DD-PBE0 on HSE06 geometries run on alpha-aluminum oxide, W interstitial, charge +1, spin 1/2, about Ci symmetry, nucleus: O with 4 Al at 1.86 to 2.22 Å and 1 W at 2.13 Å, 2.13 Å from the atom with the most spin, mean of 2 alike finished: isotropic part of the ¹⁷O hyperfine tensor = -1.87 MHz, anisotropic ¹⁷O hyperfine coupling constant b (A∥ = a + 2b) = -5.92 MHz, oxygen-17 quadrupole coupling constant (QCC) = -1.43 MHz, Voronoi spin population of the atom = 0.048 electrons
optB88-vdW//rev-vdW-DF2 run on the reaction N2* → 2 N* on Ni-terminated δ-Ni2Si(100) (axes b < a < c) (remark: not checked against measurements) finished: ΔE of reaction with adsorbates at infinite separation = 1.13 eV
r²SCAN run on amorphous InGaZnO_x (In/Ga/Zn molar ratio 2/1/1), O atom (bonded to 2 In and 2 Zn; 3.83 Å from the defect) at interstitial H (charge +1; as a hydroxyl; nearest metals Zn at 2.5 Å, In at 2.5 Å, In at 2.6 Å, Ga at 2.7 Å and In at 3.1 Å) (remark: not checked against measurements; a learned potential made the glass; without the cell's charged background, about 0.2 eV higher per unit of positive charge; with the core hole its sign may differ) finished: initial-state chemical shift of the O 1s binding energy from its mean in the defect-free film = 0.16 eV, ΔEB(O 1s, initial state) with respect to the same site in the defect-free cell = -0.13 eV
binary-encounter-Bethe (BEB) theory on Hartree-Fock orbitals with an ωB97M-V threshold run on gaseous Rh(NMe2)2, name: bis(dimethylamido)rhodium (remark: not checked against measurements; its ionization threshold is unsure; Hartree-Fock's electronic state may differ from DFT's) finished: total electron ionization cross section at 50 eV = 19.6 Å², total electron ionization cross section at 70 eV = 20.9 Å², total electron ionization cross section at 100 eV = 20.6 Å², total electron ionization cross section at 200 eV = 16.6 Å², total electron ionization cross section at 500 eV = 9.93 Å², total electron ionization cross section at 1000 eV = 6.06 Å²
HSE06 on r²SCAN geometries run on amorphous InGaZnO4 of low density (5.53 g/cm³), O atom (bonded to 2 In and 1 Ga; 2.61 Å from the defect) at interstitial H (charge -1; as H on metal; nearest metals Zn at 1.8 Å, In at 1.9 Å, Zn at 2.5 Å, Ga at 2.8 Å and In at 3.1 Å) (remark: such values missed their lab check; a learned potential made the glass; usually not the lowest form at this charge) finished: ¹⁷O quadrupole coupling constant (C_Q) = 3.69 MHz
ωB97X-D3(BJ) run on gaseous SnCl2(OMe), name: dichloro(methoxo)tin finished: shortest center-to-ligand Sn-Cl distance = 2.317 Å, max. central atom-ligand distance d(Sn-Cl) = 2.334 Å, Sn–O distance = 1.955 Å, Cl–Sn–Cl valence angle = 108 degrees, smallest Cl–Sn–O bond angle = 104 degrees, largest chlorine–tin–oxygen bond angle = 106 degrees
PBE0-D3(BJ) run on gaseous SiCl3(NHEt) finished: d_min(Si-Cl), central atom to ligand = 2.033 Å, largest Si-Cl separation between central Si and a ligand Cl = 2.045 Å, r(Si-N) between the central atom and the ligand = 1.676 Å, IAO charge on the central Si = 1.24 e, QTAIM charge on the central Si = 3.02 e
RPBE run on Te substituting for Cu at the Σ5 (310)[001] symmetric tilt grain boundary in fcc Cu, one Te atom per 0.20 nm² of boundary, pulled along its normal at 0 K with the lateral lattice held, 40-site bicrystal 3.6 Å across at its narrowest with boundaries 12 Å apart (remark: not checked against measurements) finished: relative change in ideal tensile strength σ_max from the clean-boundary value = -28.5 %
PBEsol ΔSCF on r²SCAN+rVV10 geometries run on bare (0001)-oriented ruthenium surface, surface Ru atom (bonded to 9 Ru, and to F of the adsorbate; level with the adsorbate-free surface's top heavy atom; one of 8 alike) beside the adsorbed product of the step WF5* → WF4* + F* (earlier: WF6 dissociates at its bond to F), coverage = 0.99/nm2 (remark: its lab check passed, but had no case like this; the product may have lower forms) finished: Ru 3d5/2 binding energy (referenced to the Fermi level, calibrated to one measured line) = 279.77 eV, Ru 3d5/2 core-level shift with respect to the substrate line = -0.22 eV
r²SCAN run on trigonal Al3Ni2 [P-3m1, no. 164], Ni–Al vacancy pair (remark: not checked against measurements; a lower path may exist) finished: saddle-point volume minus initial-state volume for a basal-plane jump = -3.3 Å3, ν* (Vineyard), ⊥ c = 66 THz, modulus of the saddle-point imaginary phonon frequency for migration perpendicular to the c axis = 3.0 THz
r²SCAN+rVV10 run on Ir(111)-(2×2) with 0.25 ML of O in fcc sites, surface Ir atom (bonded to 9 Ir, and to I of the adsorbate; 1.3 Å below the adsorbate-free surface's top heavy atom; one of 3 alike) beside reacted HI (split into I (on Ir) and H (on O)), coverage = 0.98/nm2 (remark: other products may be lower) finished: lower end of the Ir–Ir bond-length range = 2.64 Å, maximum Ir–Ir bond length = 2.77 Å, Ir–I bond length to the adsorbate = 2.82 Å
PBEsol on r²SCAN geometries run on TiN(001)/a-SiO2/TiN(001) stack with 1.7 extra O atoms per nm², interstitial O (2.0 Å into the amorphous SiO2 from the electrode's outer plane; nearest its centre are O at 0.0 Å, Si at 1.7 Å and Ti at 1.8 Å) in a stack (remark: atoms' shifts narrowly missed their lab check; one small model of the interface) finished: initial-state shift in the 2p binding energy of one silicon atom caused by the defect centered 1.7 Å away = -0.03 eV, initial-state shift in the 2p binding energy of one titanium atom caused by the defect centered 1.8 Å away = 0.34 eV, initial-state shift in the 1s binding energy of one nitrogen atom caused by the defect centered 2.5 Å away = -0.19 eV, initial-state O 1s core-level shift (CLS) in binding energy due to the defect for a single atom at 2.6 Å from its centre (3rd highest in value of 3 inequivalent sites there) = -1.30 eV, defect-induced ΔEB(O 1s) (initial state, one atom 2.6 Å from the defect center, 2nd highest of 3 distinct values there) = -0.90 eV, change in O 1s binding energy on introducing the defect (initial-state model, single-atom value, highest among 3 kinds of site 2.6 Å from the defect centre) = 0.23 eV
CCSD(T)//PBE0-D3(BJ) run on gas-phase reaction SCl2 → SCl + Cl (remark: not checked against measurements) finished: reaction enthalpy for bond cleavage at 298 K = 244.3 kJ mol⁻¹
r²SCAN-D4//rev-vdW-DF2 run on solid In(CH2SiMe3)3 (CH2SiMe3 has SMILES C[Si](C)(C)[CH2-]), crystalline molecular solid, P-1 symmetry, primitive-cell Z = 2 (remark: the same calculation in rev-vdW-DF2 missed its lab check on differences between like compounds) finished: sublimation energy at 0 K without ZPE = 110.4 kJ mol⁻¹, enthalpy of sublimation at 298 K = 105.1 kJ mol⁻¹, D4 vdW part of the vibrationless sublimation energy = 77.9 kJ mol⁻¹
a mean-field microkinetic model on RPBE//rev-vdW-DF2 (worse than guessing on published processes) run on thermal (plasma-free) ALD of Co on Co(0001), Co2(CO)8 + HCOOH chemistry, doses: 10 Pa for 2 s then 100 Pa for 10 s, with 5 s purges (remark: this model missed its lab check; the model has no sink for the precursor's carbon, so any that stays limits growth; unlimited, CVD-like growth from an endless supply of gas) finished: net Co atom uptake per ALD cycle at 100 °C = 2300 atoms/nm², net Co atom uptake per ALD cycle at 200 °C = 110000 atoms/nm², net Co atom uptake per ALD cycle at 300 °C = 170000 atoms/nm², net Co atom uptake per ALD cycle at 400 °C = 140000 atoms/nm²
r²SCAN run on Al-site Cl at the [001] symmetric tilt Σ5 (210) boundary in the L1₂ intermetallic Al3Sc, preferred segregation site, areal solute density 1/1.12 nm⁻² finished: nearest Al neighbour distance from the Cl solute = 2.28 Å, nearest Sc neighbour distance from the Cl solute = 2.74 Å, Voronoi volume VV of solute Cl = 19.2 Å3
r²SCAN+rVV10 run on polar orthorhombic (Pca21) ZrO2 with Sc on 6.25% of the cation sites and compensating vacancies on 1.56% of the O sites, stress-free, one quasi-random Zr30Sc2O63 cell, uniform polarization reversal with the polar and spacer layers swapping roles finished: transition-state volume per cation = 33.90 Å3, theoretical electronic band gap (at the transition state) = 4.22 eV
r²SCAN ΔSCF on r²SCAN+rVV10 geometries run on bare (110)-oriented molybdenum surface, surface Mo atom (bonded to H and 10 Mo; level with the adsorbate-free surface's top heavy atom; one of 2 alike) beside the adsorbed product of the step SiH3(NiPr2) → SiH3* + NiPr2*, coverage = 0.89/nm2 (remark: its lab check passed, but had no case like this; the product may have lower forms) finished: Mo 3d5/2 binding energy (referenced to the Fermi level, calibrated to one measured line) = 227.58 eV, Mo 3d5/2 core-level shift with respect to the substrate line = -0.31 eV, Mo 3d5/2 XPS shift due to initial-state effects, measured from the substrate's own peak = -0.19 eV, Mo 3d5/2 core-level shift from the substrate line (final-state part only) = -0.12 eV
r²SCAN run on Re3B [Cmcm] (remark: not checked against measurements; the lattice has imaginary phonons at 295 K in one or more functionals) finished: G/A (ballistic) across (111) = 0.912 ×10¹⁵ S/m², ⟨G/A⟩ in the ballistic limit, averaged over all plane normals = 0.804 ×10¹⁵ S/m²
rev-vdW-DF2//r²SCAN+rVV10 run on amorphous-phase ZrF4, reaction Zr* + 4 F* + 3 SiCl4(g) → Zr vacancy + ZrFCl3(g) + 3 SiFCl3(g) at a top Zr atom (originally bonded to 6 F), 1.39 nm² supercell (remark: r2SCAN+rVV10 missed its lab check on which materials etch; one site of one small amorphous model) finished: overall reaction energy, normalized per atom removed = 1.63 eV
LAK on r²SCAN geometries run on InAs (F-43m) with Sn on 3.12% of the In sites (5.6×10²⁰ cm⁻³), periodic array of neutral dopants, at the undoped r2SCAN+rVV10 lattice, no spin-orbit coupling (remark: not checked against measurements; the sampled k-points may miss some valleys) finished: EF relative to the CB edge (undoped host, equal number of excess electrons, jellium countercharge) = 1.182 eV
r²SCAN ΔSCF run on wurtzite aluminum nitride, complex of a N interstitial and a N interstitial, charge +2, atom: N with 2 N at 1.28 to 1.37 Å and 1 Al at 1.87 Å, part of the defect (remark: such values missed their lab check) finished: N 1s BE shift vs. pristine crystal = 5.72 eV, initial-state contribution to the N 1s core-level shift relative to the perfect crystal = 6.06 eV, final-state contribution to the N 1s core-level shift relative to the perfect crystal = -0.34 eV
r²SCAN+rVV10 run on short-circuited capacitor of tetragonal P4mm PbTiO3(001) with Ni-terminated NiAl(001) electrodes, monodomain ferroelectric of 17 cation planes with PbO terminations, CsCl-type NiAl epitaxially strained to it, atomically sharp interfaces, planes counted from the interface with negative bound polarization charge (remark: not checked against measurements) finished: average atoms-in-molecules (AIM) charge per cation in cation layer 13 = 1.43 e, average atoms-in-molecules (AIM) charge per cation in cation layer 14 = 2.29 e, average atoms-in-molecules (AIM) charge per cation in cation layer 15 = 1.43 e, average atoms-in-molecules (AIM) charge per cation in cation layer 16 = 2.29 e, average atoms-in-molecules (AIM) charge per cation in cation layer 17 = 1.02 e
transition-state theory on r²SCAN+rVV10 run on GaN(10-10), with one NH2 on each top Ga and one H on each top N, reaction N-H* + SiMe3(NMe2) → N-SiMe3* + HNMe2 (first ligand exchange), 0.99 nm² cell (remark: this method missed its lab check on barriers) finished: log10[k(100 °C)/s⁻¹], starting from the adsorbed state = -10.1, log10[k(200 °C)/s⁻¹], starting from the adsorbed state = -5.3, log10[k(300 °C)/s⁻¹], starting from the adsorbed state = -2.2, log10[k(400 °C)/s⁻¹], starting from the adsorbed state = 0.1
ωB97X-D3(BJ) run on gaseous Nb(NMe2), name: (dimethylamido)niobium finished: E_ZPE = 2.217 eV
r²SCAN+rVV10 run on MeSH adsorbed on TiN(111), with a full layer of O in the places of the next N, and H on one O in three, coverage 1.08 per nm², intact (remark: an idealized termination) finished: E_def,surf = 0.04 eV, adsorbate distortion energy = 0.01 eV, adsorbate-surface interaction energy E_int at the adsorbed geometry = -0.63 eV, nonlocal dispersion contribution to the adsorption energy = -0.20 eV, change in vibrational zero-point energy (ZPE) due to adsorption = 0.04 eV, highest normal-mode wavenumber of the adsorbate in the harmonic approximation = 3137 cm-1
ωB97M-V/C-PCM//B3LYP-D4 run on aqueous H2O2 oxidation of the Si–H bond in the SiGe model cluster Si(GeH3)2(SiH3)–H, stepwise oxidation mechanism, 3 additional explicit waters, etchant concentration 1 mol/L (remark: this method missed its lab check; in ωB97M-V/SMD it lies below a neighboring minimum, so is no barrier from that side) finished: free energy of TS1 with respect to the isolated reactants at 25 °C (Si–O formation with 2 H transfers) = 106.4 kJ mol⁻¹
HISS run on diamond (carbon), Cu at a substitutional site, total magnetic moment 3 μB for q = 0 and 2 μB for q = -1 finished: mass-weighted displacement ΔQ between charge states 0 and -1 = 0.85 amu^½ Å, maximum atomic displacement between charge states 0 and -1 = 0.09 Å
transition-state theory on optB88-vdW//r²SCAN+rVV10 run on a-Si3N4 with 4.3 NH2/nm² and 4.3 NH/nm², reaction [C11H19O2]* + MoCl5 → Cl* + [C11H19O2]MoCl4 at a full inhibitor layer of 2,2,6,6-tetramethyl-3,5-heptanedione (enol) (bound by Hthd + NH2* → C11H19O2* + NH3; 1.7 per nm²), at a gas pressure of 10 Pa, in a 1.16 nm² simulation cell (remark: not checked against measurements; a structure isn't fully relaxed; from a constrained structure, not a true saddle; its edge-sharing tetrahedra may be unusually reactive; its electronic state is in doubt; one patch of a glass that a learned potential made; the slab has a lower form; with estimated vibrations) finished: log10(k/s⁻¹) from the adsorbed state at 400 °C = -28.8
r²SCAN run on heavily doped InGaZnO4 (R3m) in which 3.1×10²¹ silicon atoms per cm³ replace 25% of the indium atoms, Ga and Zn on separate crystal planes, periodically arranged neutral dopants, cell fixed to the undoped r2SCAN one, spin-orbit interaction omitted (remark: not checked against measurements) finished: ΔEV on doping (host-core aligned) = 0.089 eV, band-unfolding weight of the VBM state = 93 %, Si-projected weight of the valence-band edge = 0.0 %, change in CBM energy due to doping, with the host atom cores as reference = -0.206 eV, unfolded spectral weight of the conduction band minimum = 94 %, proportion of the CBM wavefunction residing on Si = 3.6 %
HSE06 on r²SCAN geometries run on cubic magnesia [Fm-3m, no. 225], brittle cleavage parallel to the (211) crystallographic plane, stepped cut, 5.93 × 7.27 Å cell (remark: not checked against measurements) finished: relaxed work of separation W_sep for the lowest-energy structure found with r2SCAN (both surfaces combined) = 4.29 J/m^2
a collision-limit estimate on ωB97M-V//PBE0-D3(BJ) run on gas-phase reaction Rh(Me-amd)(CO)2 → Rh(CO)2 + Me-amd, Me-amd: N,N'-dimethylacetamidinato (remark: not checked against measurements; unsure, as CCSD(T) disagrees) finished: log10 of an upper bound on the high-pressure rate constant in s⁻¹ at 200 °C = -20.6, log10 of an upper bound on the high-pressure rate constant in s⁻¹ at 300 °C = -13.4, log10 of an upper bound on the high-pressure rate constant in s⁻¹ at 400 °C = -8.4